Task: estimate the rev-vdW-DF2//r²SCAN+rVV10 result for the reaction SiH4(g) → SiH3* + H* (dissociative adsorption) at neighbouring atoms of two dimers in one row (bare Si and bare Si) on 2×1-reconstructed clean Si(001) (2.36 nm² simulation cell) (remark: not checked against measurements).
Answer: ΔE_ads before reaction (negative if bound) -0.39 eV

Task: estimate the HSE06-D3(BJ)//r²SCAN+rVV10 result for the etch step (*O)3Si(CH3) + HF(g) → (*O)3SiF + CH4(g) (HF replacing CH3) on α-cristobalite SiO2(101) with 4.9 Si-CH3 per nm² (in-plane supercell area: 1.63 nm2) (remark: not checked against measurements).
Answer: adsorption energy of the reactant in the initial state, negative when bound -0.42 eV, energy of reaction between the separated reactants and the separated products -1.52 eV, ΔE from separated reactants to adsorbed products, prior to desorption -1.60 eV and desorption energy (E_des) of the gas-phase product 0.08 eV